Q: What does r2SCAN meta-GGA give for the (131) surface of ThCo2Ni3 in Cmmm?
A: The surface energy is 2.04 J/m².

Task: estimate the r2SCAN meta-GGA result for Hf$_3$Sn in I4/mmm.
Answer: net magnetic moment 0.00 μB per atom

Task: estimate the r2SCAN meta-GGA result for CaPdSi in P2$_1$/c.
Answer: bulk modulus 67 GPa

Task: estimate the r2SCAN meta-GGA result for In$_2$NTi$_6$ in P4/mmm.
Answer: formation energy -0.63 eV per atom

Task: estimate the r2SCAN meta-GGA result for cementite-type Pd$_3$Si (no spin).
Answer: density 9.94 g/cm³, cohesive energy 4.85 eV/atom and states at Fermi level 0.203 per eV per atom
Experimentally, Pd3Si (cementite (D011), Pnma) has a density of 10.12 g/cm³ (calculated from X-ray cell).

Task: estimate the r2SCAN meta-GGA result for KYMnWO₆ in P2₁.
Answer: density 6.16 g/cm³, energy above competing phases 20 meV/atom and cohesive energy 6.01 eV/atom

Task: estimate the r2SCAN meta-GGA result for interstitial C in FeCo4Ga in C2/m.
Answer: binding energy of one added C atom -1.90 eV, volume that one added C atom takes up 7.1 Å³ and change of the cell's net moment with one C atom added -2.56 μB

Q: What does r2SCAN meta-GGA give for CsCl-type CdEu?
A: The largest atomic moment is 6.97 μB, the magnetisation is 0.00 T, the size of the spin polarisation at Fermi level is 0.00 % and the lead of parallel spins over the best other order is -56 meV per magnetic atom.

Task: estimate the RPBE result for the (101) face of C$_2$GdMo in Pnma (slab: large).
Answer: adsorption energy of OH by RPBE -2.114 eV

Task: estimate the r2SCAN meta-GGA result for the (116) face of AlIn$_2$P$_3$ in I-4m2.
Answer: ionization potential 5.62 eV

Task: estimate the r2SCAN meta-GGA result for As$_4$Zr$_7$ in C2/m.
Answer: formation energy -1.13 eV per atom

Task: estimate the r²SCAN, against HSE06's band edges result for an oxygen interstitial defect (O$_\text{i}$) in Cu$_{10}$Hg$_3$S$_{20}$Sn$_5$Zn$_2$ in C2.
Answer: defect's acceptor level, above the valence-band top 0.61 eV and defect's deepest level, from the nearer band edge 0.25 eV

Q: What does r2SCAN meta-GGA give for the (001) face of In$_4$La in Cmmm?
A: The surface energy is 0.71 J/m².

Q: What does r2SCAN meta-GGA give for Ba24Pt3ZrTi20O72 in P3m1?
A: The calculated band gap is 2.32 eV.

Q: What does r2SCAN meta-GGA give for beta-La$_2$O$_6$W in P2$_1$2$_1$2$_1$?
A: The shear modulus is 47 GPa and the Young's modulus is 126 GPa.

Task: estimate the r2SCAN meta-GGA result for the (010) face of ZrMo$_2$O$_8$ (zirconium(IV) molybdate) in Pmn2$_1$.
Answer: surface energy 0.61 J/m²

Q: What does RPBE give for the (0001) face of AlLi$_2$Pd$_2$ in R-3m?
A: The adsorption energy of H by RPBE is -0.31 eV, the adsorption energy of S by RPBE is -1.628 eV and the adsorption energy of H less that of S by RPBE is 1.31 eV.

Task: estimate the HSE06 hybrid DFT result for S$_4$SiZn$_2$ in I-42m.
Answer: calculated least direct gap 4.38 eV

Q: What does r2SCAN meta-GGA give for the (010) face of Ta$_3$W in Immm?
A: The work function is 4.84 eV.

Q: What does r²SCAN+rVV10 give for Cl$_9$Sb$_2$Tl$_3$ in Pnma?
A: The density is 4.68 g/cm³, the energy above competing phases is 24 meV/atom and the cohesive energy is 2.89 eV/atom.

Q: What does HSE06 hybrid DFT give for AuCu$_3$In$_4$Te$_8$ in P1?
A: The complexity factor of the holes in HSE06 is 1.3, the hole mass in HSE06, in the lightest direction is 0.40 mₑ, the hole mass in HSE06, in the heaviest direction is 0.43 mₑ, the least vertical distance from the holes' band to the next, near its edge, in HSE06 is 0.02 eV, the assured complexity factor of the holes in HSE06 is 1.3 and the assured density-of-states mass of the holes in HSE06 is 0.50 mₑ.

Q: What does r2SCAN meta-GGA give for HfN$_4$Ti$_4$ in I4/m?
A: The formation energy is -1.78 eV per atom.

Task: estimate the r²SCAN, averaged at 300 K, over all directions result for S$_4$SnSr$_2$ in Ama2.
Answer: mean hole mass 2.25 mₑ

Task: estimate the the study of adsorption in HSE06+D4 (starting from r²SCAN's structures) result for the (11-23) face of Ag$_2$O$_6$TeZr in R-3.
Answer: adsorption energy of H2O by HSE06+D4 -0.95 eV, adsorption energy of NH3 by HSE06+D4 -1.15 eV and adsorption energy of H2O less that of NH3 by HSE06+D4 0.20 eV